A (001)-oriented surface of HfTi2Sb in No. 63 (slab thickness = 7.8 Å) was studied in HSE, where its workfunction equals 4.01 eV.
Within HSE, a (10-10)-oriented surface of MoNi5 in No. 189 (slab thickness = 11.3 Å) is found to have a workfunction of 4.75 eV.
Within PBEsol+SOC, a film, in (0001) orientation, of Ru4Co (slab thickness ca. 11 Å, Miller indices {111} in the underlying cubic lattice, Ir substitution at the outermost Ru positions) is found to have a workfunction of 5.35 eV.
A (110)-oriented surface of Ti3AuAl2 in No. 123 (slab thickness = 6.0 Å) was studied in r2SCAN+SOC, where its workfunction equals 4.17 eV.
A (010)-oriented surface of MgSc6Cu5 in No. 65 (slab thickness = 20.8 Å) was studied in r²SCAN, where its workfunction equals 3.53 eV.
Within r²SCAN, a (11-20)-oriented surface of HfTi2MoN4 in No. 164 (slab thickness = 7.3 Å) is found to have a workfunction of 3.46 eV.
A (001)-oriented surface of LaRhGe in No. 12 (slab thickness = 20.7 Å) was studied in optPBE-vdW, where its workfunction equals 2.87 eV.
The (100) surface of Ru3Rh in Imm2 (5.4 Å film) was studied in r2SCAN+SOC, where its workfunction equals 4.56 eV.
Within GGA-PBEsol, the (10-10) surface of Sr2NiCu in P63/mmc (7.2 Å film) is found to have a workfunction of 2.93 eV.
A film, in (10-11) orientation, of iron monostannide (thickness ~8 Å, In replacing the outermost Sn atoms) was studied in HSE (remark: doubtful), where its workfunction equals 4.35 eV.
Within HSE, a (110)-oriented surface of MgZrPd2 in No. 123 (slab thickness = 6.8 Å) is found to have a workfunction of 3.98 eV.
A film, in (110) orientation, of TiTa2Ru4Al (thickness ~9 Å, Ga replacing the outermost Al atoms) was studied in HSE, where its workfunction equals 4.62 eV.
Within r²SCAN, a (11-20)-oriented surface of RuRhCoAl in No. 156 (slab thickness = 5.4 Å) is found to have a workfunction of 4.32 eV.
Within r2SCAN+rVV10, a (0001)-oriented surface of Ru3Ir in No. 194 (slab thickness = 8.6 Å) is found to have a workfunction of 5.30 eV.
A (10-10)-oriented surface of PdPtSb2 in No. 164 (slab thickness = 7.1 Å) was studied in HSE, where its workfunction equals 4.75 eV.
Within HSEsol, the (001) surface of Ti6C2O in P42/mnm (13.7 Å film) is found to have a workfunction of 3.24 eV.